{"compound": "rhombohedral Cd3ZnS4", "space_group": "R-3m", "method": "r2SCAN meta-GGA", "onset energy of strong light absorption (abs. coeff. 10/μm) [eV]": 2.912, "reflectivity R(λ = 589 nm) [%]": 26.81, "refractive index at 589 nm": 3.147, "k (589 nm)": 0.031, "refractive index at 193 nm": 1.673, "k (193 nm)": 1.939}
{"compound": "Ca2CdO3", "space_group": "Immm", "system": "on the lattice of Ca2MgO3", "method": "r2SCAN meta-GGA", "incompressibility [GPa]": 182}
{"compound": "monoclinic FeCo4Ga", "space_group": "C2/m", "method": "MACE-MPA-0 (machine-learned potential)", "formation enthalpy [eV per atom]": -0.05}
{"compound": "monoclinic C12H12S4", "space_group": "C2/m", "system": "P = 4.5 GPa", "method": "r²SCAN+D3(BJ)", "calculated VBM–CBM gap [eV]": 1.72}
{"compound": "monoclinic PbCd2ZnSe4", "space_group": "Pm", "method": "optB88-vdW", "formation enthalpy [eV per atom]": -0.55}
{"compound": "orthorhombic Cd2SnZnO4", "space_group": "Imm2", "method": "HSE06 hybrid DFT", "remark": "doubtful: it includes the strain energy of another functional's geometry", "formation enthalpy [eV per atom]": -0.96}
{"compound": "tetragonal Rh8Fe", "space_group": "I4/mmm", "system": "P = 4 GPa", "method": "r2SCAN meta-GGA", "total magnetic moment per atom [Bohr magnetons per atom]": 0.21}
{"compound": "tetragonal Sc6Ru4FeCo", "space_group": "P4/mmm", "system": "+1% [100] uniaxial strain", "method": "CHGNet 0.3.0 (machine-learned potential)", "total energy per atom referenced to zero strain [meV/atom]": 0.266, "σ (uniaxial, tension positive) [GPa]": 0.535}
{"compound": "tetragonal MnIrCoAl", "space_group": "P4/nmm", "method": "HSE06 hybrid DFT", "remark": "doubtful: it includes the strain energy of another functional's geometry", "formation enthalpy [eV per atom]": -0.56}
{"compound": "tetragonal Ba2CoKN", "space_group": "P4/mmm", "method": "PET-OMat-S (machine-learned potential)", "modulus of rigidity (Hill average) [GPa]": 24.92, "Young's modulus (Voigt–Reuss–Hill average) [GPa]": 60.68, "C11 [GPa]": 64.57, "C12 [GPa]": 3.91, "C13 [GPa]": 15.48, "C33 [GPa]": 157.2}
{"compound": "tetragonal Cu4Cl2IBr", "space_group": "I-4", "method": "DFT (PBEsol)", "formation enthalpy [eV per atom]": -0.35}
{"compound": "TiIrCoCu", "space_group": "F-43m", "method": "vdW-DF-cx", "remark": "doubtful", "spin polarization P close to the Fermi level [%]": -39.21}